First-principles data

- Zr₃TiN₂ in No. 38: DFT-PBE heat of formation -1.23 eV atom⁻¹
- SnPb3Ge4 in Amm2: DFT-PBE heat of formation 0.20 eV atom⁻¹
- Rb₄PbCl₆ in No. 167: PW91 (remark: doubtful: it includes the strain energy of another functional's geometry) heat of formation -1.82 eV atom⁻¹
- GeSiO₄ in No. 31: DFT-PBEsol heat of formation -2.28 eV atom⁻¹
- Ge₃SSeTe in No. 156: PET-OMAD-S (machine-learned potential) heat of formation -0.19 eV atom⁻¹
- WGeSi in I4mm: revTPSS (remark: doubtful: it includes the strain energy of another functional's geometry) heat of formation -0.28 eV atom⁻¹
- PbO-type iron(II) telluride: SevenNet-l3i5 (machine-learned potential) (remark: doubtful: it includes the strain energy of another functional's geometry) heat of formation -0.10 eV atom⁻¹
- Sn₂BiSb₃Te₈ in No. 6: DFT (LDA) heat of formation -0.17 eV atom⁻¹
- RuV₂WO₁₀ in No. 31: DFT-PBEsol (remark: doubtful: it includes the strain energy of another functional's geometry) heat of formation -1.87 eV atom⁻¹
- WVO₄ in No. 65: DFT-PBE heat of formation -2.13 eV atom⁻¹
- In₂VPO₈ in No. 38: DFT (LDA) (remark: doubtful: it includes the strain energy of another functional's geometry) heat of formation -2.31 eV atom⁻¹
- In3Al3P3SbAs2 in P31m: DFT (LDA) heat of formation -0.27 eV atom⁻¹
- Fe5Pt3Ni4 in Pm: PET-OMat-S (machine-learned potential) heat of formation -0.14 eV atom⁻¹
- LaIn₃ in No. 221: PBE+D3(BJ) (remark: doubtful: it includes the strain energy of another functional's geometry) heat of formation -0.51 eV atom⁻¹ [observed: formation enthalpy -49.94 kcal/mol (AuCu3 type, 298 K, DTA)]
- zincblende magnesium selenide: vdW-DF heat of formation -1.41 eV atom⁻¹ [observed: MgSe (phase not stated): formation enthalpy -272.9 kJ/mol]
- Cs₂Pb₂Cl₃IBr₂ in No. 25: r2SCAN+SOC (remark: doubtful: it includes the strain energy of another functional's geometry) heat of formation -1.56 eV atom⁻¹
- CdO (cadmium(II) oxide) in No. 216: DFT-PBEsol heat of formation -0.99 eV atom⁻¹ [observed: CdO (Fm-3m): formation enthalpy -259.16 kJ/mol, or -1.343 eV/atom (298 K)]
- RuIr in No. 12: DFT-r2SCAN (remark: doubtful: it includes the strain energy of another functional's geometry) heat of formation -0.01 eV atom⁻¹
- rock-salt hafnium mononitride: SevenNet-l3i5 (machine-learned potential) heat of formation -1.79 eV atom⁻¹ [observed: formation enthalpy -88.2 kcal/mol (B1, 298 K)]
- PtNiSi in No. 216: DFT (LDA) (remark: doubtful: it includes the strain energy of another functional's geometry) heat of formation -0.57 eV atom⁻¹
- γ-InSe in R3m: DFT (LDA) (remark: doubtful: it includes the strain energy of another functional's geometry) heat of formation -0.46 eV atom⁻¹ [observed: formation enthalpy -118 kJ/mol (rhombohedral, 298 K)]
- cinnabar mercuric telluride: PBE+rVV10L (remark: doubtful: it includes the strain energy of another functional's geometry) heat of formation -0.08 eV atom⁻¹ [observed: HgTe (F-43m): formation enthalpy -7.6 kcal/mol, or -0.165 eV/atom (298 K)]
- RuPt in No. 31: optB88-vdW (remark: doubtful: it includes the strain energy of another functional's geometry) heat of formation 0.05 eV atom⁻¹
- Hf₃Si₃N₈ in No. 146: PET-OMAD-S (machine-learned potential) heat of formation -1.28 eV atom⁻¹